First-principles data

| Formula | Space group | System | Functional | Result |
|---|---|---|---|---|
| Mo4AlRuN2 | P-6m2 | 1 + 1 superlattice | DFT-r2SCAN | mass per unit volume 8.886 g cm⁻³; average nearest-neighbor distance 2.309 Å; unit-cell edge length a 2.825 Å; cell length c 14.60 Å; average distance d_avg from Ru to the 12 nearest atoms 2.780 Å; average distance d_avg from Al to the 12 nearest atoms 2.804 Å |
| HfTe2 (hafnium(IV) telluride) | P63mc | - | DFT-r2SCAN | DOS within ~0.4 eV of E_F 0.202 states/eV per atom |